compound; space group; system; functional; remark; ionization energy [eV]
Zn5SeTe4; Cm; (010) surface, 8.5 Å film; BEEF-vdW; -; 5.52
(100)-oriented Si7C surface; I-42m; film 5.2 angstroms in thickness; r²SCAN+rVV10; -; 4.50
manganese disulfide; R-3m; sheet, 2L; r²SCAN+rVV10; -; 5.99
Ge2O3; -; S atom occupying an O lattice site in a sheet, 1-in-18 replacement; DFT (PBEsol); doubtful; 5.85
BaHOCl; Pnma; (010) surface, 9.5 Å film; TASK; -; 5.84
Hf2PtSe3Te3; -; S substituting for Se (site 2 of 3) in a sheet, 1 in 9; r2SCAN meta-GGA; -; 5.10
(10-10)-oriented Pb2SnS2Se surface; P-3m1; film 10.9 angstroms in thickness; r²SCAN+rVV10; -; 4.86
W2SnS4Se2; -; sheet; DFT (PBEsol); doubtful; 5.43
TiSn2S6; R-3; sheet, 1-layer; DFT-LDA; -; 6.80
MgSn2O3; Pmm2; sheet, 2 layers; rev-vdW-DF2; doubtful; 3.49
ZnPbF6; R-3; (10-10) surface, 7.6 Å film; DFT (PBEsol); -; 8.51
(010)-oriented Al5As3Sb2 surface; Cm; film 4.2 angstroms in thickness; DFT (PBEsol); -; 5.38
(100)-oriented ScCuSSe surface; C2/m; film 18.6 angstroms in thickness; DFT (PBEsol); -; 4.72
Ge4SSe3; P2_1/m; sheet, 1-layer; sX-LDA; -; 5.11
(10-10)-oriented MgPb2Se3 surface; P-3m1; film 7.2 angstroms in thickness; DFT (PBEsol); -; 4.85
(111)-oriented Ra2Sn surface; Fm-3m; film 9.8 angstroms in thickness; r²SCAN+SOC; -; 2.12
(010)-oriented Pb6S5Te surface; C2/m; film 12.8 angstroms in thickness; DFT (PBEsol); -; 4.50
Hf2ZrS3Se3; P31m; sheet, 3L; mTASK; doubtful; 6.26
(11-20)-oriented Pb2CdSe2Te surface; P-3m1; film 8.6 angstroms in thickness; TASK; -; 5.05
(010)-oriented Pb2SnS3 surface; Pmmn; film 12.4 angstroms in thickness; DFT (PBEsol); -; 4.15
PbZnTe2; P3m1; sheet, 1 layer; HSE06+D3; doubtful; 5.93
(010)-oriented strontium yttrium tantalate surface; P2_1/c; film 5.9 angstroms in thickness; DFT (PBEsol); -; 5.01
(010)-oriented copper germanium selenide surface; Cmc2_1; film 10.1 angstroms in thickness; DFT (PBEsol); -; 4.85
Li5CuO4; -; (100) film, about 10 Å thick (on the ordered crystal's own axes), with Na for the outermost Li; DFT (PBEsol); -; 2.23
(010)-oriented VAlO3 surface; P2_1/m; film 12.2 angstroms in thickness; r²SCAN+D3(BJ)-ATM; not the ground state; 4.18
(001)-oriented TlTaSe3 surface; Pnma; film 14.7 angstroms in thickness; HSE06 hybrid DFT; -; 5.49
(11-20)-oriented LiBa2CuP2 surface; P-6m2; film 4.3 angstroms in thickness; DFT-LDA; -; 2.51
(100)-oriented Zr2TiO6 surface; P4_2/mnm; film 9.5 angstroms in thickness; r²SCAN+D3(BJ)-ATM; -; 7.83
(10-10)-oriented Mn2AlO6 surface; P-31m; film 12.2 angstroms in thickness; HSE06 hybrid DFT; -; 7.03
(100)-oriented Ca2SnS4 surface; Pbam; film 7.0 angstroms in thickness; HSE06 hybrid DFT; -; 5.96
Mg3Sn5O8; Cmm2; sheet, 1-layer; r²SCAN+rVV10; doubtful; 5.23
(010)-oriented IrIn2BiO8 surface; Cmmm; film 6.9 angstroms in thickness; r²SCAN+rVV10; not the ground state; 6.68